{"formula": "Rb3Mn2Cl7", "sg": "I4/mmm", "case": "O(Cl) defect (site 3 of 3), 14.3% O", "xc": "DFT-PBE", "remark": "doubtful", "largest single-site spin moment (m_max) [μ_B]": 3.433}
{"formula": "BC17", "case": "nanosheet", "xc": "RPBE", "remark": "doubtful: the moment doesn't fit the electron count, so bands are partly filled on this k-mesh", "largest single-site spin moment (m_max) [μ_B]": 0.030}
{"formula": "LiCr3O8", "sg": "Pnnm", "xc": "DFT-r2SCAN", "remark": "not the ground state", "largest single-site spin moment (m_max) [μ_B]": 2.302}
{"formula": "lithium hydroxide", "case": "neutral v(Li) defect in a sheet, 24-atom cell", "xc": "DFT-PBE", "remark": "doubtful", "largest single-site spin moment (m_max) [μ_B]": 0.396}